Calculations on HfZrTiSiO8 in P2 ((100) in-plane biaxial strain of +2%, no out-of-plane cell relaxation) with DFT (PBE) yield a theoretical band-gap energy of 2.6 eV.

Calculations on ZrWC2 in Pmm2 (-3% axial strain in the [001] direction) with WC yield a theoretical band-gap energy of 0.0 eV.